Simulation summary

Formula & Symmetry & Case & Method & Result \\
\hline
Fe$_3$GaAl$_2$ (103) surface & Pmmm & - & r²SCAN & workfunction 4.45 eV \\
MgHg24Cd12Se36 & P1 & no spin & r²SCAN+rVV10 & ρ 7.16 g cm⁻³; crystal binding energy relative to isolated atoms 2.22 eV/atom \\